Computed values

At the r²SCAN+rVV10 level, the band of the O-H stretch of weakly hydrogen-bonded OH bonded to Si (one mode per cell) at the reacting site after the step O-H* + SiMe2(NMe2)2 → O-SiMe2(NMe2)* + HNMe2 on (101) surface of α-cristobalite SiO2 with 4.9 Q³ silanols/nm² (in-plane cell area of 1.6 nm²) (remark: not checked against measurements; the product may have lower forms) shows an IIR per cell (E ⊥ surface) of 6.6 km/mol. According to GGA-PBEsol, the band of the umbrella of GeH3 bonded to Ge (one mode per cell) at the reacting site after the step GeH4(g) → GeH3* + H* (at neighbouring atoms of two dimers in one row (bare Ge and bare Ge)) on clean 2×1-reconstructed Si(001) surface (in-plane cell area of 2.4 nm²) (remark: not checked against measurements; the product may have lower forms; rough, from few k-points) has a total in-plane IR intensity per cell (both components added) of 65 km/mol.